First-principles data

1. Sr2ZnBi2 (space group Ibam): HSE calculated band gap 0.15 eV
2. ordered Cd$_{0.5}$Zn$_{0.5}$Te (space group Cm): GW (G0W0 from r²SCAN) calculated band gap 2.04 eV
3. Rb$_{2}$LiUSe$_{4}$ (space group P2/m): r²SCAN+rVV10 calculated band gap 0.97 eV
4. BaMn$_{2}$V$_{2}$O$_{8}$ (space group I4$_{1}$/acd): HSE calculated band gap 3.49 eV
5. C$_{12}$H$_{11}$N$_{3}$O (space group P2$_{1}$): HSE calculated band gap 2.86 eV
6. Sm3TaO7 (space group C2221): GW (G0W0 from r²SCAN) (remark: 4f levels left out) calculated band gap 5.72 eV
7. KNd(SO4)2·H2O (space group P21/c): HSE (remark: 4f levels left out) calculated band gap 7.53 eV
8. SrGaF$_{5}$ (space group I4/m): HSE calculated band gap 8.30 eV
9. MgZrO3 (space group R3c): GW (G0W0 from r²SCAN) calculated band gap 7.22 eV
10. KFeInH6 (space group P312): r²SCAN calculated band gap 1.68 eV
11. Cs2RbInCl4 (space group #10): HSE calculated band gap 4.09 eV
12. scheelite-type yttrium arsenate: HSE calculated band gap 6.14 eV
13. β-copper tetraborate: r²SCAN calculated band gap 1.89 eV
14. CuAu-ordered Ga$_{0.5}$Al$_{0.5}$N: HSE calculated band gap 4.17 eV
15. Li3MnSb4O12 (space group P1): r²SCAN+U calculated band gap 0.00 eV
16. K$_{2}$NaIrF$_{6}$ (space group I4/m): HSE calculated band gap 4.62 eV
17. C14 CeOs2 (space group P63/mmc): HSE calculated band gap 0.00 eV [measured: band gap 0 eV (C14 (MgZn2 type), a metal, no gap)]
18. Y-type hexaferrite BaZnFe$_{6}$O$_{11}$: r²SCAN+U calculated band gap 1.72 eV
19. AmTa$_{2}$O$_{7}$ (space group C2/m): HSE calculated band gap 1.71 eV
20. Lu2PuO6 (space group Immm): r²SCAN+U calculated band gap 0.54 eV
21. Cs$_{3}$TlMg$_{2}$Br$_{8}$ (space group P$\bar{3}$m1): HSE calculated band gap 4.91 eV
22. EuMgZnAs2 (space group P3m1): r²SCAN calculated band gap 0.00 eV
23. LiBr3 (space group R-3m): HSE calculated band gap 2.18 eV
24. KCo$_{5}$S$_{8}$ (space group C2/m): HSE calculated band gap 1.28 eV
25. Y$_{2}$Ir$_{3}$CuSi$_{4}$ (space group P$\bar{4}$m2): HSE calculated band gap 0.00 eV
26. LaCoN3 (space group P-1): HSE calculated band gap 1.65 eV
27. Hg$_{2}$PuF$_{8}$ (space group C2): HSE calculated band gap 3.69 eV
28. C$_{15}$H$_{16}$O$_{4}$ (space group P2$_{1}$): HSE calculated band gap 4.22 eV
29. Rh$_{8}$Ir$_{2}$Pt (space group C2/m): HSE calculated band gap 0.00 eV
30. Cu$_{2}$ScAlO$_{4}$ (space group P$\bar{3}$m1): HSE calculated band gap 3.39 eV
31. Cu$_{4}$AgZn$_{8}$ (space group I4/mmm): r²SCAN calculated band gap 0.00 eV
32. Cs$_{2}$Th(PO$_{4}$)$_{2}$ (space group I4$_{1}$/amd): HSE calculated band gap 5.48 eV